Computed values

Co at the coincidence boundary between Ir (111) and TiN (001), most energetically favourable site, 1 impurity atom per 1.02 nm², cell matching 16:11, misorientation 4.3°, strain on TiN 3.6%/0.3% by r2SCAN meta-GGA (remark: an idealized interface, with no sites tried inside the TiN) => distance from the Co solute to the nearest Ir atom 2.61 Å, atoms-in-molecules (AIM) charge of the Co solute atom 0.61 e, on-site moment of the Co solute by Hirshfeld population analysis 1.94 Bohr magnetons, volume of the Voronoi polyhedron around the Co solute 13.7 Å³